Simulation summary

BiNb<sub>6</sub>S<sub>8</sub> (P-3, #147)
functional: r²SCAN
energy of formation: -1.13 eV per atom

Ti<sub>4</sub>VMn<sub>5</sub> (P4/mmm, #123)
functional: r²SCAN
energy of formation: -0.15 eV per atom

TiWC (P2<sub>1</sub>/c, #14)
functional: r²SCAN
energy of formation: -0.51 eV per atom

ordered Hg<sub>0.5</sub>Cd<sub>0.5</sub>S<sub>2</sub>C<sub>2</sub>N<sub>2</sub> (I-4, #82)
functional: r²SCAN
energy of formation: 0.15 eV per atom

La<sub>2</sub>Rh<sub>2</sub>Cu (C2/c, #15)
functional: r²SCAN
energy of formation: -0.60 eV per atom

PaS<sub>2</sub>Br<sub>2</sub> (C2/m, #12)
functional: r2SCAN+rVV10
energy of formation: -1.44 eV per atom

KNiAu<sub>3</sub>(CN)<sub>6</sub> (P312, #149)
functional: r²SCAN
energy of formation: 0.13 eV per atom

ordered Ba<sub>0.5</sub>Sr<sub>0.5</sub>Te (P4/mmm, #123)
functional: r2SCAN+rVV10
energy of formation: -2.05 eV per atom